revTPSS run on Nb4Mo3Ru (#47) (remark: doubtful: it includes the strain energy of another functional's geometry) finished: formation energy = -0.2 eV/atom
r2SCANh run on Ca3CdO4 (#47) finished: calculated smallest direct gap = 4.031 eV, median energy of the optical transitions = 9.812 eV
CHGNet 0.3.0+D3(BJ) (machine-learned potential) run on orthorhombic FeSi2, -3% biaxial strain in the (010) plane finished: energy relative to the unstrained cell = 15.30 meV/atom, mean in-plane stress, positive in tension = -7.228 GPa
r²SCAN run on Hg2ZnSb2 (#156), -0.5% biaxial strain in the (0001) plane finished: lattice constant a = 4.361 Å, lattice constant c = 7.891 Å, density = 9.071 g/cm³, mean distance to the nearest neighbour = 2.864 Å, shortest distance from Sb to its first shell of neighbours = 2.759 Å, longest distance from Sb to its first shell of neighbours = 3.141 Å